DFT results

m-O2Zr, complex of zirconium-site niobium and zirconium-site silicon (Nb_{Zr}–Si_{Zr}), charge -1, spin 1, about C1 symmetry, nucleus: Zr with 7 O at 2.07 to 2.26 Å, 3.45 Å from the atom with the most spin by r2SCAN on HSE06 geometries (remark: not checked against measurements) → ⁹¹Zr quadrupole coupling constant CQ -19.6 MHz